Calculated properties

formula & symmetry & method & result \\
\hline
HfZrAuAg intermetallic & P4mm & DFT (PBEsol) & calculated energy band gap 0.00 eV \\
CaScCo2Pb2 & P-3m1 & HSE06 hybrid DFT & frequency of the lowest Γ-point optical mode (negative values denote imaginary frequencies) 80.50 1/cm \\